formula; symmetry; case; method; remark; principal ¹⁷O hyperfine value (smallest in size) [MHz]; principal ¹⁷O hyperfine value (middle in size) [MHz]; principal ¹⁷O hyperfine value (largest in size) [MHz]; core-polarization part of the isotropic ¹⁷O hyperfine coupling [MHz]
HfO2; Pca21; La on Hf's site, charge +1, spin 1, about C1 symmetry, nucleus: O with 3 Hf at 2.13 to 2.24 Å and 1 O at 2.29 Å, with the most spin; HSE06; "a lower, rearranged state exists; the defect's images may have set the spin's place; the electron may be partly the host's own"; 17.4; 18.1; -120; 39.5